{"compound": "Mg5Ag4Cu", "space_group": "P4/mmm", "system": "neutral vacancy on the Mg sublattice (site 1 of 3), vs. pure elements, 40 atoms/cell", "method": "r²SCAN", "formation energy [eV]": 1.5}
{"compound": "Be4CoAl", "space_group": "F-43m", "system": "substitutional Ir impurity at the Co site, substitution level 1/8", "method": "LDA", "remark": "doubtful: it includes the strain energy of another functional's geometry", "substitutional energy [eV]": -1.1}
{"compound": "NaLiTe", "space_group": "P4/nmm", "method": "GW (G0W0@r²SCAN)", "calculated band-gap energy [eV]": 3.7}
{"compound": "Na2CdBrCl3", "space_group": "Amm2", "method": "GGA-PBEsol", "average distance from Cl to its 4 nearest neighbors [angstrom]": 2.743}
{"compound": "NaMgSb", "space_group": "P4/nmm", "system": "substitutional Ca impurity at the Mg site, substitution level 1/16", "method": "mBEEF", "remark": "doubtful: it includes the strain energy of another functional's geometry", "substitutional energy [eV]": -0.3}
{"compound": "Sc4CdZnO8", "space_group": "F-43m", "method": "N12-SX", "calculated widest band gap in the vicinity of the Fermi level [eV]": 4.843, "calculated HOMO-LUMO energy gap ΔE_HL [eV]": 4.843}
{"compound": "InGa4BP6", "space_group": "P3m1", "system": "substitutional Ge impurity at the P site (site 5 of 6), substitution level 1/24", "method": "PET-OMat-S (machine-learned potential)", "substitutional energy [eV]": 1.6}
{"compound": "YCo2Si2", "space_group": "I4/mmm", "system": "neutral Y vacancy, 25-atom cell", "method": "r²SCAN", "N(E) within ~0.4 eV of E_F [states/eV per atom]": 0.487}
{"compound": "CaRh2Ge2", "space_group": "P4/nmm", "method": "PET-OMat-S (machine-learned potential)", "elastic constant C44 [GPa]": 36.92, "Poisson's ratio ν_H in the Hill approximation": 0.359, "longitudinal acoustic velocity (polycrystalline average) [km/s]": 4.752, "shear sound speed (polycrystalline) [km/s]": 2.230, "θ_D from elastic constants [K]": 283.6}
{"compound": "Sn4OF6", "space_group": "P212121", "method": "LAK", "calculated minimum vertical band gap [eV]": 3.847}
{"compound": "YbAu3", "space_group": "Pmmn", "method": "r²SCAN", "remark": "doubtful", "N(E) within ~0.2 eV of E_F [states/eV per atom]": 0.275}
{"compound": "UCoO4", "space_group": "Imma", "system": "substitutional Fe impurity at the Co site, substitution level 1/4", "method": "HSE", "calculated widest band gap in the vicinity of the Fermi level [eV]": 1.109, "calculated HOMO-LUMO energy gap ΔE_HL [eV]": 1.109, "total magnetic moment per cell [Bohr magnetons]": 13, "maximum atom-resolved spin moment [Bohr magnetons]": 3.295}
{"compound": "Sr3InGaSn2", "space_group": "Imm2", "method": "r²SCAN", "lattice parameter along the a axis [angstrom]": 4.545, "b [angstrom]": 4.979, "unit-cell edge length c [angstrom]": 20.16, "density ρ [g/cm³]": 4.986, "average nearest-neighbour interatomic distance [angstrom]": 3.027, "average distance from Sr to its 7 nearest neighbors [angstrom]": 3.509}
{"compound": "La2Pt5Zn5", "space_group": "Pmmm", "system": "neutral vacancy on the La sublattice (next to 6 Pt and 12 Zn), vs. pure elements, 24 atoms/cell", "method": "r²SCAN", "formation energy [eV]": 4.2}
{"compound": "WReS4", "space_group": "Pmmn", "method": "r²SCAN", "remark": "doubtful: it includes the strain energy of another functional's geometry", "heat of formation [eV per atom]": -0.6}
{"compound": "AuAgSb(110) surface", "space_group": "F-43m", "system": "t_film = 9.1 Å", "method": "r²SCAN+SOC", "vacuum work function [eV]": 4.7}
{"compound": "Tb2O3", "space_group": "P-3m1", "system": "(10-11) surface, 8.3 Å film", "method": "GGA-PBEsol", "average nearest-neighbour interatomic distance [angstrom]": 2.174, "slab thickness between the outermost nuclei [angstrom]": 7.400, "shortest nearest-neighbor distance [angstrom]": 2.064}
{"compound": "InAl5N5P", "space_group": "P3m1", "system": "neutral O interstitial, 48-atom cell, from the pure elements", "method": "MS-PBEl", "remark": "doubtful: it includes the strain energy of another functional's geometry", "formation energy [eV]": -1.8}
{"compound": "BaAg2SiSe2Te2", "space_group": "C2", "system": "(100) surface, 7.3 Å film", "method": "HSE", "calculated minimum vertical band gap [eV]": 2.498}
{"compound": "BaPdO3(11-20) surface", "space_group": "P6_3mc", "system": "t_film = 8.5 Å", "method": "HSE", "ionization potential (IP) [eV]": 6.1}
{"compound": "FeSb2O6", "space_group": "P4_2/mnm", "method": "PBEsol+DMFT", "largest local d moment surviving at long times in the paramagnet [Bohr magnetons]": 3.834, "largest instantaneous d-shell magnetic moment [Bohr magnetons]": 3.862}
{"compound": "RbNaIrF6", "space_group": "P312", "system": "neutral H interstitial, 27-atom cell", "method": "GGA-PBEsol", "total magnetic moment per cell [Bohr magnetons]": 2, "maximum atom-resolved spin moment [Bohr magnetons]": 0.455}
{"compound": "Sn2Si5C", "space_group": "Pm", "system": "neutral antisite Si on the C sublattice, vs. pure elements, 32 atoms/cell", "method": "GGA-PBEsol", "formation energy [eV]": -2.6}
{"compound": "Bi3AsTe3(010) surface", "space_group": "P2_1/m", "system": "t_film = 4.3 Å", "method": "r²SCAN", "E_vac − E_CBM [eV]": 4.3}